- CuMg$_{2}$AlS$_{4}$ (Pmn2$_{1}$, no. 31): r2SCAN mass density 2.71 g/cm3, energy relative to competing phases 26 meV per atom, crystal binding energy relative to isolated atoms 4.14 eV/atom
- V$_{2}$CoOs (P4/mmm, no. 123): r2SCAN mass density 11.35 g/cm3, energy relative to competing phases 46 meV per atom, crystal binding energy relative to isolated atoms 5.83 eV/atom, DOS(E$_{F}$) 0.72 per eV per atom
- BeGeN2 (R3m): r²SCAN+rVV10 mass density 4.87 g/cm3, crystal binding energy relative to isolated atoms 5.04 eV/atom
- orthorhombic Ta3WCN3 (#25): r2SCAN mass density 15.16 g/cm3, energy relative to competing phases 38 meV per atom, crystal binding energy relative to isolated atoms 7.75 eV/atom, DOS(E$_{F}$) 0.05 per eV per atom
- BaCuAlSi2S7 (P31): r2SCAN mass density 3.20 g/cm3, crystal binding energy relative to isolated atoms 4.43 eV/atom
- Ho$_{3}$Pt$_{2}$Al$_{4}$ (P-6, no. 174): r2SCAN mass density 9.26 g/cm3, DOS(E$_{F}$) 0.544 per eV per atom
- In$_{4}$GaN$_{5}$ (P2$_{1}$, no. 4): r2SCAN mass density 6.80 g/cm3, energy relative to competing phases 13 meV per atom, crystal binding energy relative to isolated atoms 3.84 eV/atom
- ZrCuSn (P6$_{3}$mc, no. 186): r²SCAN+rVV10 mass density 8.16 g/cm3, energy relative to competing phases 11 meV per atom, crystal binding energy relative to isolated atoms 4.98 eV/atom, DOS(E$_{F}$) 0.39 per eV per atom